AFQMC on cohesion (against r2SCAN) predicts that Ag3Cl2F in I4/mmm has a change in cohesive energy on going from DFT to auxiliary-field QMC of 0.03 eV atom⁻¹. AFQMC on cohesion (against r2SCAN) predicts that InGeO3 in P-31m has a change in cohesive energy on going from DFT to auxiliary-field QMC of 0.04 eV atom⁻¹. AFQMC on cohesion (against r2SCAN) predicts that LiTeO2Br in P2_1/m has a change in cohesive energy on going from DFT to auxiliary-field QMC of 0.00 eV atom⁻¹. AFQMC on cohesion (against r2SCAN+rVV10) predicts that 2H-SnS2 in P-3m1 has a change in cohesive energy on going from DFT to auxiliary-field QMC of -0.08 eV atom⁻¹. AFQMC on cohesion (against r2SCAN) predicts that BiCuOS in P4/nmm has a change in cohesive energy on going from DFT to auxiliary-field QMC of -0.03 eV atom⁻¹. AFQMC on cohesion (against r2SCAN+rVV10) predicts that ZnGaAlTe4 in I-4 has a change in cohesive energy on going from DFT to auxiliary-field QMC of -0.13 eV atom⁻¹. AFQMC on cohesion (against r2SCAN) gives AgPtO2 in P2/m a change in cohesive energy on going from DFT to auxiliary-field QMC of -0.03 eV atom⁻¹. AFQMC on cohesion (against r2SCAN) gives chalcopyrite-type CuPN2 a change in cohesive energy on going from DFT to auxiliary-field QMC of 0.01 eV atom⁻¹. AFQMC on cohesion (against r2SCAN+rVV10) gives SnSbSe in C2/m a change in cohesive energy on going from DFT to auxiliary-field QMC of -0.02 eV atom⁻¹. AFQMC on cohesion (against r2SCAN+rVV10) predicts that SrCd2Cl6 in P-31m has a change in cohesive energy on going from DFT to auxiliary-field QMC of -0.09 eV atom⁻¹. AFQMC on cohesion (against r2SCAN) gives cubic KZnF3 a change in cohesive energy on going from DFT to auxiliary-field QMC of -0.02 eV atom⁻¹. AFQMC on cohesion (against r2SCAN) gives AlSiS in R-3m a change in cohesive energy on going from DFT to auxiliary-field QMC of 0.09 eV atom⁻¹.